At the r2SCAN+rVV10 level, ZnEt2 adsorbed on hydroxylated rutile SnO2(110), with 4.7 terminal OH and 4.7 bridging OH per nm² (intact molecule, surface coverage 0.78 nm^-2) (remark: the gap nearly closes, so it's sensitive to the cell and method; at best metastable, as a reacted form is lower in r2SCAN+rVV10) shows a shortest adsorbate-surface Zn(ads)···O(surf) contact (non-bonded) of 2.60 angstrom and a largest change in Zn-C bond length on adsorption of 0.013 angstrom.